Task: estimate the HSE03 result for Si substituting for N (site 3 of 3) in Ga8N3P3Sb2 (space group P1) (1 in 6).
Answer: density of electronic states g(E) within roughly 0.4 eV on either side of the Fermi level 0.081 states/eV per atom

Task: estimate the BEEF-vdW result for orthorhombic Ca3 Cd4 (space group Immm).
Answer: heat of formation -0.31 eV atom⁻¹

Q: What does r2SCAN give for the point defect v_Y^0 (site 1 of 3) in tetragonal S7 Y8 (space group I4/mmm) (30-atom cell)?
A: The avg. 1NN radial relaxation around the defect (+ outward, − inward) is -0.010 angstrom and the maximum host-atom displacement is 0.029 angstrom.

Task: estimate the r²SCAN+D4 result for the point defect v_P^0 in triclinic Ga1 P1 S1 Se3 (space group P1) (36-atom cell).
Answer: calculated max. energy gap near E_F 1.228 eV and calculated energy of the lowest unoccupied state relative to the highest occupied state 0.406 eV

Task: estimate the BEEF-vdW result for monoclinic Cu1 Ni4 Sn1(100) surface (space group C2/m) (11.5 Å film).
Answer: density of electronic states g(E) within roughly 0.2 eV on either side of the Fermi level 1.079 states/eV per atom

Task: estimate the PET-OMAD-S (machine-learned potential) result for hexagonal Bi1 N2 S1 Ti4(11-20) surface (space group P-6m2) (6.4 Å film).
Answer: γ_surf 1.52 J m-2

Q: What does HSE06 give for monoclinic Bi3 Se2 Te2(110) surface (space group C2/m) (8.3 Å film)?
A: The conduction band minimum below the vacuum level is 4.17 eV.

Q: What does LDA give for wolframite-type MgMoO4 (remark: doubtful: it includes the strain energy of another functional's geometry)?
A: The heat of formation is -2.68 eV atom⁻¹.
As measured, MgMoO4 (C2/m) has a formation enthalpy of -329.9 kcal/mol (298 K).

Task: estimate the PBEsol result for a two-dimensional crystal of Pt3 S2 Se1 Te3.
Answer: ΔE_mix vs. isostructural 2D Pt3S2Se4 and 2D Pt3S2Te4 8.078 meV atom⁻¹

Q: What does WC give for orthorhombic ordered Ni4Zn1.5Hg1.5Ge (space group Amm2)?
A: The calculated E_gap is 0.00 eV.

Q: What does B3LYP give for the point defect Mn_Mg in hexagonal Mg1 Mo1 N2 (space group P63/mmc) (25% Mn)?
A: The calculated max. energy gap near E_F is 1.622 eV, the calculated energy of the lowest unoccupied state relative to the highest occupied state is 1.622 eV, the net magnetic moment of the simulation cell (spin only) is 5 Bohr magnetons and the largest local spin magnetic moment μ_spin is 4.315 Bohr magnetons.

Task: estimate the HSE06 result for tetragonal La1 N1 Rh1 Si1(100) surface (space group P4/nmm) (4.0 Å film).
Answer: density of electronic states g(E) within roughly 0.2 eV on either side of the Fermi level 0.359 states/eV per atom

Q: What does PBEsol give for orthorhombic ordered CdSe0.2Te0.8 (space group Imm2)?
A: The electron band mass is 0.05 m₀.

Q: What does r2SCAN give for tetragonal Ru1 V5 W4 (space group P4/mmm)?
A: The mean atomic volume is 14.2 A^3/atom.

Q: What does HISS give for the (311) surface of L12 Pt3In (space group Pm-3m) (7.2 Å film) (remark: doubtful: it includes the strain energy of another functional's geometry)?
A: The γ_surf is 1.88 J m-2.

Task: estimate the PET-OMAD-S (machine-learned potential) result for monoclinic Cu1 Sc1 Sr1 Te3 (space group P21/m).
Answer: lowest zone-center optical phonon frequency (negative if imaginary) 36.67 cm^-1

Q: What does r2SCAN give for tetragonal Cl6 K2 Li1 Sc1(100) surface (space group I4/m) (6.9 Å film)?
A: The conduction band minimum below the vacuum level is 2.35 eV.

Q: What does r2SCAN give for monoclinic La1 Pt8 Sr3 (space group Cm)?
A: The density of electronic states g(E) within roughly 0.4 eV on either side of the Fermi level is 0.565 states/eV per atom.

Q: What does PBEsol give for CdHgZnSe3 (space group P1)?
A: The calculated energy of the lowest unoccupied state relative to the highest occupied state is 0.069 eV.

Task: estimate the r2SCAN result for trigonal Al2 Ge2 O8 Sr1(11-20) surface (space group P-3) (8.0 Å film).
Answer: γ_surf 1.43 J m-2

Q: What does PET-OMat-S (machine-learned potential) give for hexagonal B6 N1 P5 (space group P-62m) (remark: doubtful: it includes the strain energy of another functional's geometry)?
A: The heat of formation is -0.09 eV atom⁻¹.

Task: estimate the LAK result for orthorhombic Al1 Hf1 Zr4 (space group Amm2).
Answer: density of electronic states g(E) within roughly 0.4 eV on either side of the Fermi level 0.770 states/eV per atom

Q: What does PBEsol give for the point defect Hf_Y in cubic O1 Sc6 Y2 (space group Fm-3m) (1 in 8)?
A: The energy of substitution is -0.07 eV.

Q: What does EV93 give for a two-dimensional crystal of monoclinic Cu1 Ge1 O3 (space group C2/m) (1 layer) (remark: not the ground state)?
A: The ionization potential is 5.86 eV.

Q: What does r²SCAN+rVV10 give for the (100) surface of NiCu2Al (space group I-4m2) (9.1 Å film)?
A: The density of electronic states g(E) within roughly 0.2 eV on either side of the Fermi level is 0.439 states/eV per atom.

Q: What does PBEsol give for the point defect v_Bi^0 in tetragonal Bi2 O6 W1 (space group P42/mnm) (36-atom cell)?
A: The calculated max. energy gap near E_F is 0.937 eV and the calculated energy of the lowest unoccupied state relative to the highest occupied state is 0.000 eV.

Task: estimate the HSEsol result for a sheet of AlAsSiS (space group P3m1) (2 layers) (remark: doubtful).
Answer: conduction band minimum below the vacuum level 4.63 eV

Task: estimate the PBEsol result for orthorhombic F5 K1 Zr1 (space group Immm).
Answer: heat of formation -3.52 eV atom⁻¹

Q: What does PBEsol give for monoclinic La4 P1 Pd1 Se2 (space group P2/m)?
A: The density of electronic states g(E) within roughly 0.4 eV on either side of the Fermi level is 0.651 states/eV per atom, the G_VRH is 31.33 GPa, the polycrystalline Young's modulus (Hill) is 82.31 GPa, the ω_max(Γ) of the simulation cell is 251.6 cm^-1, the Poisson's ratio from the Hill-averaged bulk and shear moduli is 0.314 and the longitudinal sound velocity v_l (polycrystalline) is 4.209 km s⁻¹.

Q: What does vdW-DF2 give for Zn substituting for Ga in NiGaF6 (space group R-3) (1 in 4) (remark: doubtful: it includes the strain energy of another functional's geometry)?
A: The energy of substitution is 2.05 eV.

Q: What does LDA give for hexagonal Cu2 Sn3(0001) surface (space group P63/mmc) (18.8 Å film) (remark: doubtful: it includes the strain energy of another functional's geometry)?
A: The γ_surf is 0.82 J m-2.

Q: What does PBEsol give for a (110)-oriented film of Ir1 W1 (about 8 Å thick, with Pt for the outermost Ir)?
A: The density of electronic states g(E) within roughly 0.2 eV on either side of the Fermi level is 0.768 states/eV per atom.